Task: estimate the ωB97M-V/SMD//B3LYP-D4 result for the reaction in water in which H<sub>2</sub>SO<sub>5</sub> oxidizes the Si–C bond of Si(OSiH<sub>3</sub>)<sub>2</sub>(OH)-CH<sub>3</sub> (a molecular model of an organosilicate low-k material) (3 further explicit waters, etchant at 1 mol/L, its parts already together, multistep oxidation) (remark: this method missed its lab check; B3LYP-D4 and ωB97M-V disagree, so the saddle may be misplaced; probably too high, as this functional overestimates saddles with a long O-O bond).
Answer: Gibbs energy of activation at 25 °C taken as the largest increase from the reactants or any preceding minimum 173.6 kJ mol⁻¹ and base-10 logarithm of the per-bond Eyring rate in s⁻¹ at 25 °C and a pre-associated etchant concentration of 1 mol L⁻¹ -17.6

Q: What does r2SCAN-D4/SMD//B3LYP-D4 give for reaction of In(OH)<sub>2</sub>(H<sub>2</sub>O)-OSn(OH)<sub>3</sub> with OH⁻ in water breaking the In-O bond (cluster model of an In, Ga, Zn or Sn oxide such as IGZO or ITO) (3 further explicit waters, etchant at 1 mol/L, hydrolysis) (remark: this method missed its lab check; the metal has fewer neighbors than in many solids, so may react far more easily than its film; the metal may hold too few waters; ωB97M-V's barriers on metals are below measured ones; forms with a further bridge, which can be much lower, were left out)?
A: The Gibbs energy of activation at 25 °C taken as the largest increase from the reactants or any preceding minimum is 36.5 kJ mol⁻¹ and the lg(k/s⁻¹) per bond from Eyring theory at 25 °C and c(etchant) = 1 mol/L is 6.4.

Q: What does ωB97M-V/C-PCM//B3LYP-D4 give for the aqueous cleavage of the Zn-O bond of Zn(OH)(H2O)2-OZn(OH)(H2O)2 (a cluster model of an oxide of In, Ga, Zn or Sn, such as IGZO or ITO) by oxalic acid (3 further explicit waters, etchant at 1 mol/L, a path on which the metal first binds the new group) (remark: this method missed its lab check; the metal has fewer neighbors than in many solids, so may react far more easily than its film; the metal may hold too few waters; ωB97M-V's barriers on metals are below measured ones; forms with a further bridge, which can be much lower, were left out)?
A: The Gibbs energy of activation at 25 °C taken as the largest increase from the reactants or any preceding minimum is 41.8 kJ mol⁻¹ and the lg(k/s⁻¹) per bond from Eyring theory at 25 °C and c(etchant) = 1 mol/L is 5.5.

Q: What does PBE0-D3(BJ)/SMD//B3LYP-D4 give for the aqueous oxidation of the Si-Ge bond of SiH(GeH3)2-GeH3 (a cluster model of SiGe) by peracetic acid with HF (3 further explicit waters, etchant at 1 mol/L, its parts already together, one-step oxidation) (remark: this method missed its lab check; ωB97M-V's barriers for Ge and SiGe are far above those from measured etch rates)?
A: The Gibbs energy of activation at 25 °C taken as the largest increase from the reactants or any preceding minimum is 107.0 kJ mol⁻¹ and the base-10 logarithm of the per-bond Eyring rate in s⁻¹ at 25 °C and a pre-associated etchant concentration of 1 mol L⁻¹ is -6.0.

Task: estimate the LC-ωPBE-D3(BJ)/SMD//B3LYP-D4 result for the breaking of the Mo-O bond in a cluster model of MoO<sub>3</sub>, MoO<sub>2</sub>(OH)-OMoO<sub>2</sub>OH, on reaction with HF<sub>2</sub>⁻ in the aqueous phase (no further explicit waters, etchant at 1 mol/L, an alternative to the lowest path found, a path on which the metal first binds the new group) (remark: this method missed its lab check; the metal has fewer neighbors than in many solids, so may react far more easily than its film; the metal may hold too few waters; with so few waters the barrier may be far off; ωB97M-V's barriers on metals are below measured ones; forms with a further bridge, which can be much lower, were left out).
Answer: Gibbs energy of activation at 25 °C taken as the largest increase from the reactants or any preceding minimum 30.3 kJ mol⁻¹

Task: estimate the PBE0-D3(BJ)/SMD//B3LYP-D4 result for the aqueous oxidation of the Si-Si bond of SiF3-SiH2F (a cluster model of silicon) by HO2⁻ (3 further explicit waters, etchant at 1 mol/L, multistep oxidation) (remark: this method missed its lab check).
Answer: Gibbs energy of activation at 25 °C taken as the largest increase from the reactants or any preceding minimum 43.7 kJ mol⁻¹ and lg(k/s⁻¹) per bond from Eyring theory at 25 °C and c(etchant) = 1 mol/L 5.1

Q: What does r2SCAN-D4/SMD//B3LYP-D4 give for Si–O bond scission in aqueous Si(OSiH<sub>3</sub>)<sub>2</sub>(OH)-OH, a molecular model of SiO<sub>2</sub>, by H2O with the aid of H<sub>3</sub>PO<sub>4</sub> (3 further explicit waters, etchant at 1 mol/L, an alternative to the lowest path found, associative path) (remark: this method missed its lab check)?
A: The Gibbs energy of activation at 25 °C taken as the largest increase from the reactants or any preceding minimum is 73.9 kJ mol⁻¹.

Task: estimate the LC-ωPBE-D3(BJ)/SMD//B3LYP-D4 result for Si(OSiH<sub>3</sub>)(SiH<sub>3</sub>)<sub>2</sub>-H + H2O (aq, H<sub>3</sub>PO<sub>4</sub>-assisted), Si-H bond cleavage (native oxide of Si cluster) (3 further explicit waters, etchant at 1 mol/L, an alternative to the lowest path found, associative path) (remark: this method missed its lab check).
Answer: Gibbs energy of activation at 25 °C taken as the largest increase from the reactants or any preceding minimum 104.6 kJ mol⁻¹